Simulation summary

WC in P-6m2, free-standing 0.6 nm diameter [2-1-10] nanowire, 8 atoms per repeat, as W4C4 | DFT-r2SCAN (remark: not checked against measurements) | excess energy with respect to bulk at 0 K: 1.735 eV atom⁻¹ | effective surface energy γ_eff at 0 K (excess energy per nominal area): 4.02 J m⁻²
clean Si(001)-2×1, reaction Ge2H6(g) → Ge2H5* + H* (dissociative adsorption) at the two atoms of one dimer (bare Si and bare Si), 2.36 nm² cell | rev-vdW-DF2//r2SCAN+rVV10 (remark: r2SCAN+rVV10 missed its lab check on barriers) | forward reaction barrier from the adsorbed state: 0.32 eV | transition-state energy relative to the separated reactants: -0.36 eV | reverse barrier height E_b,rev: 2.19 eV | overall energy barrier (largest rise from any state to a later one): 0.32 eV
zinc monoselenide (ZnSe), carbon substituting for zinc (C_Zn), chemical potentials referenced to the elemental phases | rev-vdW-DF2 with HSE06 band edges (remark: not checked against measurements) | formation energy with the Fermi level at midgap: 6.02 eV | stable charge state q at midgap E_F: 0.00 e
clean (100) surface of TiN, (1-ethyl-1,4-cyclohexadiene)(ethylbenzene)ruthenium adsorbed on a full inhibitor layer of ethanol (bound by EtOH → C2H5O* + ½ H2; 6.7 per nm²), simulation cell cross-section 1.78 nm² | transition-state theory on optB88-vdW//r2SCAN+rVV10 (remark: not checked against measurements; its electronic state is in doubt; with estimated vibrations) | log10 k_des (k_des in s⁻¹) for desorption of the intact molecule at 150 °C: 10.8 | log10 k_des (k_des in s⁻¹) for desorption of the intact molecule at 250 °C: 12.4
reaction Ru(CH3NC(CH3)NCH2)* → Ru* + CH3NC(CH3)NCH2* on Ru/Si-terminated CsCl-type RuSi(110) | r2SCAN+rVV10//rev-vdW-DF2 (remark: this method puts whole depositions too far uphill) | reaction energy at infinite separation of the adsorbed species: 0.65 eV
low-density a-InGaZnO4 model with ρ = 5.24 g·cm⁻³, In atom (with a share of the trapped electrons; neighbours O at 2.06, 2.18 and 2.19 Å; nearest metal Zn at 2.63 Å; 1.86 Å from the defect) at an O vacancy (charge 0; the missing O was bonded to 1 In and 3 Zn; nearest metals Zn at 1.8 Å, In at 1.9 Å, Zn at 2.3 Å and Zn at 2.7 Å) | LAK ΔSCF on r2SCAN geometries (remark: not checked against measurements; a learned potential made the glass) | ΔBE(In 3d) relative to the In mean in the defect-free film: -0.55 eV
clean Mo(110) vs. a-Si3N4 bearing 4.3 NH2/nm² and 4.3 NH/nm², initial uptake of Mo(CO)6 after the inhibitor (dimethylamino)trimethylsilane (100 Pa; a full layer wherever it stays), precursor gas at 10 Pa | transition-state theory on r2SCAN+rVV10 (no better than guessing on published processes) (remark: this method missed its lab check on sticking probabilities; first steps on ideal surfaces, not a film's selectivity; one patch of a glass that a learned potential made; the slab has a lower form; this approach missed its lab check on selectivity; uptake on Mo(110) is rough) | orders of magnitude by which uptake on Mo(110) is faster than on Si3N4 at 150 °C: 2.7 | orders of magnitude by which uptake on Mo(110) is faster than on Si3N4 at 250 °C: 1.9 | orders of magnitude by which uptake on Mo(110) is faster than on Si3N4 at 350 °C: 1.4
AlEt3 adsorbed on bare Cu2O(111), molecular adsorbate, areal density 0.81 nm⁻² | rev-vdW-DF2//r2SCAN+rVV10 (remark: not checked against measurements; distant slab atoms move, so it may depend on the cell's size; counts from the monomer, though the vapour can be largely dimers; the surface is metastable, as it has a lower form; at best metastable, as a reacted form is lower in r2SCAN+rVV10) | E_slab+ads − E_slab − E_ads,free: -2.52 eV
elementary step C2H2_ad → 2 CH_ad on Al-terminated Al3Ti(110) | harmonic transition-state theory on rev-vdW-DF2 (remark: this method missed its lab check on barriers) | log10(k_f/s⁻¹) at 200 °C: 5.7 | log10(k_f/s⁻¹) at 300 °C: 7.0 | log10(k_f/s⁻¹) at 400 °C: 8.0 | log10 of the reverse reaction rate per site in s⁻¹ at unit coverages and 300 °C: 7.8 | log10 of the probability of reaction per surface impingement from the gas at 300 °C: 0.0
gas-phase dissociative electron attachment e⁻ + ZnMeI → ZnMe + I⁻ | r2SCAN-D4//ωB97X-D3(BJ) (remark: not checked against measurements) | E_th (thermochemical, 0 K): 0.46 eV
P at the Σ11 (332)[1-10] symmetric tilt grain boundary in bcc Mo, interstitial, 1.07 solute atoms per nm² | PBEsol + Landauer transport (remark: the same calculation in r2SCAN missed its lab check on pure metals' clean boundaries; may not be converged) | increase in resistance-area product over the clean boundary: 0.011 fΩ m² | RA product: 0.896 fΩ m² | average electron reflection coefficient: 52.8 % | G/A (Landauer): 0.5891 ×10¹⁵ S/m²
antipolar orthorhombic (Pbca) Hf0.5Zr0.5O2 with Er on 18.8% of the cation sites and compensating vacancies on 4.69% of the O sites, stress-free, one quasi-random Hf13Zr13Er6O61 cell | r2SCAN+rVV10 (remark: not checked against measurements; the polar phase is strongly distorted; a more distorted form of the stress-free polar phase is lower; the antipolar phase is strongly distorted; a more distorted form of the stress-free antipolar phase is lower) | energy above the polar orthorhombic phase (Pca2_1): -20.6 meV per formula unit